[LAK on r2SCAN geometries] InGaZnO4 (amorphous, quench rate = 3 K/ps), O atom (bonded to 1 In, 1 Ga and 1 Zn; to 1 In, 1 Ga and 2 Zn without the defect; 2.25 Å from the defect) at an O vacancy (charge +2; the missing O was bonded to 1 In, 1 Ga and 2 Zn; nearest metals Zn at 2.2 Å, In at 2.5 Å, Ga at 2.7 Å, Zn at 3.0 Å and In at 3.5 Å) (remark: such values missed their lab check; a learned potential made the glass; includes a lasting rearrangement of the glass): ¹⁷O C_Q = -1.90 MHz